* vacuum-separated HfO2 (100) slab containing 8 cation planes and constructed from the tetragonal structure (space group P42/nmc), indices w.r.t. 3.6×3.6×5.2 Å cell, O swapped for 2 F on both sides, 1× per side per 37 Å²: r2SCAN on r2SCAN+rVV10 geometries (remark: not checked against measurements; it may have no barrier to the lower form; rough, as the bare film leaves this phase; only metastable) substitution energy per O replaced with 2 F, relative to the clean slab, with HF as reactant and H2O as by-product (negative if exothermic) -2.241 eV
* vacuum-separated Hf0.5Zr0.5O2 (001) slab containing 6 cation planes and constructed from the non-centrosymmetric orthorhombic structure (space group Pca2_1), polar c axis, alternating Hf and Zr planes, 1×2 supercell, 3 OH⁻ adsorbed on the positive surface and 3 H⁺ on the negative surface per 53 Å² cell: PBEsol on r2SCAN+rVV10 geometries (remark: not checked against measurements; includes the effect of the field from its faces' net charge; rough, as the bare film leaves this phase) ΔE_rxn per pair of charges added to the faces (clean-slab reference, H2O consumed, exothermic if negative) -1.771 eV
* vacuum-separated ZrO2 (101) slab containing 8 cation planes and constructed from the non-centrosymmetric orthorhombic structure (space group Pca2_1), polar along c, each face carrying 2 H2O per 37 Å² surface cell: r2SCAN+rVV10 (remark: this method missed its lab check; includes the effect of the field from its faces' net charge; it may have no barrier to the lower form; only metastable) energy of adsorption on the initially bare film, per H2O (negative when energetically favoured) -1.806 eV